Calculated properties

When Mg3Zn3S4Se2 in P3m1, no. 156 (+2% axial strain along [1-100] at fixed cross-section) is calculated with LDA, the theoretical band gap Eg is 1.86 eV.

We ran HSE06 on La3HfN2 in I4/mmm, no. 139 (remark: doubtful: it includes the strain energy of another functional's geometry) and found that its ΔHf is -0.97 eV per atom.

When V3Ag in Pm-3m is calculated with LAK (remark: doubtful: it includes the strain energy of another functional's geometry), the ΔHf is 0.50 eV per atom.

When hcp elemental tin in P6_3/mmc, no. 194 is calculated with r²SCAN, the D(E) averaged from about 0.2 eV below to about 0.2 eV above EF is 0.491 states/eV per atom and the E − E(I4/mmm) is 15.91 meV per atom.

We ran PET-OMAD-S (machine-learned potential) on In2Ga2STe5 in Cm, no. 8 (ε_biax = +3% in the (100) plane) and found that its strain energy is 9.674 meV per atom and its mean in-plane normal stress in the tension-positive convention is 1.550 GPa.

When TlAgMnSnI6 in R3, no. 146 is calculated with LDA, the highest spin magnetic moment among all atomic sites is 4.420 Bohr magnetons.

We ran r2SCAN+D3(BJ) on Ti2WS2Se4 in P3m1, no. 156 (remark: doubtful) and found that its cell parameter along the c axis is 19.50 Å.

When K3BP2 in C2/c is calculated with WC, the directional harmonic mean hole mass ⟨1/mh*⟩⁻¹ is 1.140 m_0.

We ran SevenNet-0 (machine-learned potential) on Be3HgS4 in P-43m, no. 215 (fixed Be3HgSe4 cell) and found that its polycrystalline longitudinal sound velocity is 4.327 km/s, its polycrystalline shear wave velocity is 2.427 km/s and its Debye temperature from elastic wave velocities is 293.6 K.

We ran HSE06 on Mo3Co2Cu3 in R32 and found that its theoretical band gap Eg is 0.00 eV.

We ran rev-vdW-DF2 on NbCdI4 in C2/m, no. 12 and found that its average volume per atom is 33.6 Å³ per atom.

When C18H10Cl2N2O4 in P2_1/c, no. 14 (P = 4.5 GPa) is calculated with rVV10, the lowest optical phonon frequency at Γ (imaginary shown as negative) is 52.52 cm-1.

When Cu4Ag in I4/m, no. 87 is calculated with SOGGA, the D(E) averaged from about 0.2 eV below to about 0.2 eV above EF is 0.303 states/eV per atom.

When WPtNi2Al4 in R3m, no. 160 (+2.25% axial strain in the [11-20] direction) is calculated with r2SCAN+rVV10, the D(E) averaged from about 0.2 eV below to about 0.2 eV above EF is 0.525 states/eV per atom, the strain energy is 3.511 meV per atom and the axial stress under uniaxial loading (tensile positive) is 3.845 GPa.

When Al4NP2As in Pm, no. 6 (fixed Ga4NP2As cell) is calculated with r2SCANh, the theoretical band gap Eg is 0.61 eV.

When Zr2WTi2C5 in R-3m, no. 166 (P = 4 GPa) is calculated with HSE06, the average volume per atom is 11.0 Å³ per atom.